1. orthorhombic NH<sub>4</sub>VO<sub>2</sub>(HPO<sub>4</sub>) [Pca2<sub>1</sub>]: r2SCAN+rVV10 formation energy -1.63 eV atom⁻¹
2. tetragonal VW<sub>5</sub>Mo<sub>2</sub> intermetallic [I4/mmm]: r2SCAN meta-GGA formation energy -0.05 eV atom⁻¹